First-principles data

HSE06 gives Fe2Pt5Zn [I4/mmm] (in the Fe2Ni5Zn lattice) a net magnetization of 0.82 μB per atom.

r2SCAN gives MnRhCoAl [F-43m] a net magnetization of 1.08 μB per atom.

vdW-DF2 predicts that V4SeTe7 [P3m1] (on the lattice of Mo4SeTe7) has a net magnetization of 0.34 μB per atom.

MS-B86bl predicts that MnTaMoIr [F-43m] (remark: doubtful) has a net magnetization of 0.77 μB per atom.

r2SCAN gives Mn2Ge [P63/mmc] (magnetic ordering: ferromagnetic) a net magnetization of 1.93 μB per atom.

PBEsol gives MnIrCoAl [P4/nmm] a net magnetization of 1.03 μB per atom.

PBEsol+SOC gives MnHgSSe [P3m1] (remark: not the ground state) a net magnetization of 1.24 μB per atom.

PBEsol gives Dy3Zn3Si2Ge [P-62m] a net magnetization of 1.55 μB per atom.

HSE06 gives MnCo8Pt2Pd [Amm2] a net magnetization of 1.78 μB per atom.

LDA gives VSn2Pt2S10 [P-3m1] a net magnetization of 0.07 μB per atom.

PBEsol gives BaVCoP2 [I-4m2] (P = 3 GPa) a net magnetization of 0.08 μB per atom.

r2SCAN gives CoAu3In3Sn [Pmm2] (antiferromagnetic order between adjacent (100) planes) a net magnetization of 0.00 μB per atom.